DFT results

When Ta-doped SnO2 (P42/mnm, 4.17% of Sn sites substituted, 1.1×10²¹ cm⁻³) (periodic array of neutral dopants, at the undoped r2SCAN lattice, no spin-orbit coupling) is calculated with HSE06 on r²SCAN geometries (remark: this method missed its lab check), the computed bandgap shift of the undoped host with the same number of added electrons and a uniform compensating background is -0.113 eV, the blue shift of the absorption edge of the undoped host at the same electron concentration in jellium is 1.437 eV, the m*e,opt of the undoped host at matched carrier density with jellium compensation is 0.377 m0 and the unscreened plasma energy ħω_p of the undoped host at the same electron density in jellium is 2.05 eV.

We ran HSE06 on r²SCAN geometries on SnO2 (P42/mnm) with P on 4.17% of the Sn sites (1.1×10²¹ cm⁻³) (periodic array of neutral dopants, at the undoped r2SCAN lattice, no spin-orbit coupling) (remark: this method missed its lab check) and found that its computed bandgap shift of the undoped host with the same number of added electrons and a uniform compensating background is -0.113 eV, its blue shift of the absorption edge of the undoped host at the same electron concentration in jellium is 1.437 eV, its m*e,opt of the undoped host at matched carrier density with jellium compensation is 0.377 m0 and its unscreened plasma energy ħω_p of the undoped host at the same electron density in jellium is 2.05 eV.

When P63mc 4H-SiC with 0.781% substitution of C by P (3.8×10²⁰ cm⁻³) (periodic array of neutral dopants, site beside 4 Si (quasi-cubic), at the undoped r2SCAN lattice, site symmetry 3m, no spin-orbit coupling) is calculated with TASK on r²SCAN geometries (remark: the same calculation in HSE06 missed its lab check; another form is close in energy, and other methods may prefer it), the computed bandgap shift of the undoped host with the same number of added electrons and a uniform compensating background is -0.010 eV, the m*e,opt of the undoped host at matched carrier density with jellium compensation is 0.390 m0 and the unscreened plasma energy ħω_p of the undoped host at the same electron density in jellium is 1.16 eV.

When arsenic-doped 2H-MoS2 (P63/mmc) at a doping level of 7.7×10²⁰ atoms/cm³ (2.08% S-site substitution) (bulk layered crystal, periodic array of neutral dopants, at the undoped r2SCAN+rVV10 lattice, no spin-orbit coupling) is calculated with r²SCAN on r²SCAN+rVV10 geometries (remark: the same calculation in HSE06 missed its lab check), the computed host band gap change from the same number of free holes alone (jellium countercharge, no dopant atoms) is 0.009 eV, the hole optical mass in the jellium-doped pure host at equal carrier density is 0.861 m0 and the unscreened intraband plasma energy ħω_p of the undoped host cell charged with an equal number of holes in jellium is 1.11 eV.

When Ge (Fd-3m) with Bi on 0.781% of the Ge sites (3.4×10²⁰ cm⁻³) (periodic array of neutral dopants, at the undoped r2SCAN lattice, no spin-orbit coupling, conduction band edge taken at L) is calculated with LAK on r²SCAN geometries (remark: the same calculation in HSE06 missed its lab check), the computed bandgap shift of the undoped host with the same number of added electrons and a uniform compensating background is -0.004 eV.

When InGaZnO4 (R3m) with Sn on 25% of the Ga sites (3.1×10²¹ cm⁻³) (crystal with Ga and Zn in separate layers, periodic array of neutral dopants, at the undoped r2SCAN lattice, no spin-orbit coupling) is calculated with HSE06 on r²SCAN geometries (remark: this method missed its lab check), the computed bandgap shift of the undoped host with the same number of added electrons and a uniform compensating background is -0.244 eV, the blue shift of the absorption edge of the undoped host at the same electron concentration in jellium is 1.878 eV, the m*e,opt of the undoped host at matched carrier density with jellium compensation is 0.610 m0 and the unscreened plasma energy ħω_p of the undoped host at the same electron density in jellium is 2.63 eV.

We ran HSE06 on r²SCAN geometries on SiGe (F-43m) with Al on 6.25% of the Si sites (1.5×10²¹ cm⁻³) (ordered alloy, periodic array of neutral dopants, at the undoped r2SCAN lattice, no spin-orbit coupling) (remark: this method missed its lab check) and found that its computed host band gap change from the same number of free holes alone (jellium countercharge, no dopant atoms) is 0.002 eV, its hole optical mass in the jellium-doped pure host at equal carrier density is 0.348 m0 and its unscreened intraband plasma energy ħω_p of the undoped host cell charged with an equal number of holes in jellium is 2.41 eV.

When SiGe:Sb (F-43m, N_Sb = 3.7×10²⁰ cm⁻³, 1.56% of Si sites) (ordered alloy, periodic array of neutral dopants, at the undoped r2SCAN lattice, no spin-orbit coupling) is calculated with TASK on r²SCAN geometries (remark: the same calculation in HSE06 missed its lab check), the computed bandgap shift of the undoped host with the same number of added electrons and a uniform compensating background is -0.013 eV, the m*e,opt of the undoped host at matched carrier density with jellium compensation is 0.322 m0 and the unscreened plasma energy ħω_p of the undoped host at the same electron density in jellium is 1.25 eV.

When 1.85 at.% In-substituted Ge (Fd-3m, impurity density 8.1×10²⁰ cm⁻³) (periodic array of neutral dopants, at the undoped r2SCAN lattice, no spin-orbit coupling, conduction band edge taken at L) is calculated with r²SCAN (remark: the same calculation in HSE06 missed its lab check; the band edge that is followed isn't the host's outermost in this method), the computed host band gap change from the same number of free holes alone (jellium countercharge, no dopant atoms) is 0.009 eV.

When 3C-SiC:P (F-43m, [P] = 1.5×10²¹ cm⁻³, 3.12% of Si sites) (periodic array of neutral dopants, at the undoped r2SCAN lattice, no spin-orbit coupling) is calculated with LAK on r²SCAN geometries (remark: the same calculation in HSE06 missed its lab check), the computed bandgap shift of the undoped host with the same number of added electrons and a uniform compensating background is -0.051 eV, the m*e,opt of the undoped host at matched carrier density with jellium compensation is 0.377 m0 and the unscreened plasma energy ħω_p of the undoped host at the same electron density in jellium is 2.35 eV.

We ran LAK on r²SCAN geometries on SiGe:Sb (F-43m, N_Sb = 8.7×10²⁰ cm⁻³, 3.7% of Ge sites) (ordered alloy, periodic array of neutral dopants, at the undoped r2SCAN lattice, no spin-orbit coupling) (remark: the same calculation in HSE06 missed its lab check) and found that its computed bandgap shift of the undoped host with the same number of added electrons and a uniform compensating background is -0.004 eV, its m*e,opt of the undoped host at matched carrier density with jellium compensation is 0.385 m0 and its unscreened plasma energy ħω_p of the undoped host at the same electron density in jellium is 1.76 eV.

When 3C-SiC:As (F-43m, 0.926% of C sites, [As] = 4.5×10²⁰ cm⁻³) (periodic array of neutral dopants, at the undoped r2SCAN lattice, no spin-orbit coupling) is calculated with LAK on r²SCAN geometries (remark: the same calculation in HSE06 missed its lab check), the computed bandgap shift of the undoped host with the same number of added electrons and a uniform compensating background is -0.015 eV, the m*e,opt of the undoped host at matched carrier density with jellium compensation is 0.336 m0 and the unscreened plasma energy ħω_p of the undoped host at the same electron density in jellium is 1.36 eV.

When SiGe (F-43m) with Sb on 3.12% of the Si sites (7.3×10²⁰ cm⁻³) (ordered alloy, periodic array of neutral dopants, at the undoped r2SCAN lattice, no spin-orbit coupling) is calculated with r²SCAN (remark: the same calculation in HSE06 missed its lab check), the computed bandgap shift of the undoped host with the same number of added electrons and a uniform compensating background is -0.008 eV, the m*e,opt of the undoped host at matched carrier density with jellium compensation is 0.369 m0 and the unscreened plasma energy ħω_p of the undoped host at the same electron density in jellium is 1.65 eV.

When Si3Ge (space group P-4m2) in which B replaces 2.08% of the Si atoms (7.5×10²⁰ cm⁻³) (ordered alloy, periodic array of neutral dopants, site beside 4 Si, at the undoped r2SCAN lattice, site symmetry -42m, no spin-orbit coupling) is calculated with r²SCAN (remark: the same calculation in HSE06 missed its lab check; another form is close in energy, and other methods may prefer it), the computed host band gap change from the same number of free holes alone (jellium countercharge, no dopant atoms) is 0.016 eV, the hole optical mass in the jellium-doped pure host at equal carrier density is 0.345 m0 and the unscreened intraband plasma energy ħω_p of the undoped host cell charged with an equal number of holes in jellium is 1.74 eV.

We ran r²SCAN on Ga-doped 4H-SiC (P6₃mc, 1.0×10²¹ cm⁻³, 2.08% of Si sites substituted) (periodic array of neutral dopants, site beside 4 C (hexagonal), at the undoped r2SCAN lattice, site symmetry 3m, no spin-orbit coupling) (remark: the same calculation in HSE06 missed its lab check; another form is close in energy, and other methods may prefer it) and found that its computed host band gap change from the same number of free holes alone (jellium countercharge, no dopant atoms) is 0.025 eV, its hole optical mass in the jellium-doped pure host at equal carrier density is 1.08 m0 and its unscreened intraband plasma energy ħω_p of the undoped host cell charged with an equal number of holes in jellium is 1.13 eV.

We ran TASK on r²SCAN geometries on Ti-doped InGaZnO4 (R3m, 4% of Ga sites, 4.9×10²⁰ cm⁻³) (crystal with Ga and Zn in separate layers, periodic array of neutral dopants, at the undoped r2SCAN lattice, no spin-orbit coupling) (remark: the same calculation in HSE06 missed its lab check) and found that its computed bandgap shift of the undoped host with the same number of added electrons and a uniform compensating background is -0.011 eV, its blue shift of the absorption edge of the undoped host at the same electron concentration in jellium is 0.714 eV, its m*e,opt of the undoped host at matched carrier density with jellium compensation is 0.367 m0 and its unscreened plasma energy ħω_p of the undoped host at the same electron density in jellium is 1.36 eV.

We ran r²SCAN on rhombohedral InGaZnO4 (R3m) with Si substituting for 25% of the In (3.1×10²¹ dopants per cm³) (crystal with Ga and Zn in separate layers, periodic array of neutral dopants, at the undoped r2SCAN lattice, no spin-orbit coupling) (remark: the same calculation in HSE06 missed its lab check) and found that its computed bandgap shift of the undoped host with the same number of added electrons and a uniform compensating background is -0.003 eV, its blue shift of the absorption edge of the undoped host at the same electron concentration in jellium is 1.999 eV, its m*e,opt of the undoped host at matched carrier density with jellium compensation is 0.656 m0 and its unscreened plasma energy ħω_p of the undoped host at the same electron density in jellium is 2.54 eV.

When C2/m β-Ga2O3 with 1.67% H substitution on the O sublattice (9.5×10²⁰ dopants/cm³) (periodic array of neutral dopants, site beside 3 Ga (1 of them tetrahedral), at the undoped r2SCAN lattice, site symmetry m, no spin-orbit coupling) is calculated with LAK on r²SCAN geometries (remark: the same calculation in HSE06 missed its lab check; another form is close in energy, and other methods may prefer it), the computed bandgap shift of the undoped host with the same number of added electrons and a uniform compensating background is -0.005 eV, the blue shift of the absorption edge of the undoped host at the same electron concentration in jellium is 1.024 eV, the m*e,opt of the undoped host at matched carrier density with jellium compensation is 0.427 m0 and the unscreened plasma energy ħω_p of the undoped host at the same electron density in jellium is 1.75 eV.

We ran LAK on r²SCAN geometries on InGaZnO4 (R3m) with Al on 4% of the Zn sites (4.9×10²⁰ cm⁻³) (crystal with Ga and Zn in separate layers, periodic array of neutral dopants, at the undoped r2SCAN lattice, no spin-orbit coupling) (remark: the same calculation in HSE06 missed its lab check) and found that its computed bandgap shift of the undoped host with the same number of added electrons and a uniform compensating background is 0.006 eV, its blue shift of the absorption edge of the undoped host at the same electron concentration in jellium is 0.773 eV, its m*e,opt of the undoped host at matched carrier density with jellium compensation is 0.359 m0 and its unscreened plasma energy ħω_p of the undoped host at the same electron density in jellium is 1.37 eV.

When heavily zinc-doped GaN (P63mc, 6.25% of the gallium replaced, 2.7×10²¹ dopant atoms/cm³) (periodic array of neutral dopants, at the undoped r2SCAN lattice, no spin-orbit coupling) is calculated with TASK on r²SCAN geometries (remark: the same calculation in HSE06 missed its lab check), the computed host band gap change from the same number of free holes alone (jellium countercharge, no dopant atoms) is 0.077 eV, the optical band gap widening (undoped host, same hole concentration, jellium background) is 0.566 eV, the hole optical mass in the jellium-doped pure host at equal carrier density is 1.40 m0 and the unscreened intraband plasma energy ħω_p of the undoped host cell charged with an equal number of holes in jellium is 1.64 eV.

When 3C-SiC (F-43m) with P on 3.12% of the C sites (1.5×10²¹ cm⁻³) (periodic array of neutral dopants, at the undoped r2SCAN lattice, no spin-orbit coupling) is calculated with TASK on r²SCAN geometries (remark: the same calculation in HSE06 missed its lab check), the computed bandgap shift of the undoped host with the same number of added electrons and a uniform compensating background is -0.045 eV, the m*e,opt of the undoped host at matched carrier density with jellium compensation is 0.346 m0 and the unscreened plasma energy ħω_p of the undoped host at the same electron density in jellium is 2.45 eV.

When As-doped SnO2 (P42/mnm, 6.25% of Sn sites substituted, 1.7×10²¹ cm⁻³) (periodic array of neutral dopants, at the undoped r2SCAN lattice, no spin-orbit coupling) is calculated with TASK on r²SCAN geometries (remark: the same calculation in HSE06 missed its lab check), the computed bandgap shift of the undoped host with the same number of added electrons and a uniform compensating background is -0.030 eV, the blue shift of the absorption edge of the undoped host at the same electron concentration in jellium is 1.717 eV, the m*e,opt of the undoped host at matched carrier density with jellium compensation is 0.456 m0 and the unscreened plasma energy ħω_p of the undoped host at the same electron density in jellium is 2.28 eV.

We ran LAK on r²SCAN geometries on rhombohedral InGaZnO4 (R3m) with F substituting for 6.25% of the O (3.1×10²¹ dopants per cm³) (crystal with Ga and Zn in separate layers, periodic array of neutral dopants, site beside 1 Ga and 3 Zn, at the undoped r2SCAN lattice, site symmetry 3m, no spin-orbit coupling) (remark: the same calculation in HSE06 missed its lab check; another form is close in energy, and other methods may prefer it) and found that its computed bandgap shift of the undoped host with the same number of added electrons and a uniform compensating background is 0.034 eV, its blue shift of the absorption edge of the undoped host at the same electron concentration in jellium is 2.003 eV, its m*e,opt of the undoped host at matched carrier density with jellium compensation is 0.644 m0 and its unscreened plasma energy ħω_p of the undoped host at the same electron density in jellium is 2.56 eV.

When tantalum-doped SnO2 (P42/mnm) with [Ta_Sn] = 8.6×10²⁰ cm⁻³ (3.12% of that sublattice) (periodic array of neutral dopants, at the undoped r2SCAN lattice, no spin-orbit coupling) is calculated with r²SCAN (remark: the same calculation in HSE06 missed its lab check), the computed bandgap shift of the undoped host with the same number of added electrons and a uniform compensating background is -0.005 eV, the blue shift of the absorption edge of the undoped host at the same electron concentration in jellium is 1.276 eV, the m*e,opt of the undoped host at matched carrier density with jellium compensation is 0.376 m0 and the unscreened plasma energy ħω_p of the undoped host at the same electron density in jellium is 1.78 eV.